{"formula": "In2AlN3", "sg": "I-4m2", "xc": "HSE03", "computed band gap [eV]": 1.22}
{"formula": "O8 Si2 Ta1 Y1", "sg": "#119", "case": "+3% [001]/[110] shear strain", "xc": "HSE06@PBE", "computed band gap [eV]": 5.48}
{"formula": "Al1 Au1 Ni2 Sb2", "sg": "#160", "case": "ε_biax = -1.2% in the (0001) plane", "xc": "GGA-PBEsol", "computed band gap [eV]": 0.00}
{"formula": "Co3Pt2Ni3", "sg": "Pm", "case": "+4.5% uniaxial strain along [010]", "xc": "GGA-PBE", "computed band gap [eV]": 0.00}